DFT results

Crystal; Space group; Functional; Voigt–Reuss–Hill shear modulus [GPa]; E_VRH [GPa]; Second-order elastic constant C11 [GPa]; Second-order elastic constant C12 [GPa]; Second-order elastic constant C13 [GPa]; Second-order elastic constant C33 [GPa]
Nb4Cr; I4/m, tetragonal; MACE-MPA-0 (machine-learned potential); 23.33; 67.29; 261.5; 185.0; 137.9; 292.1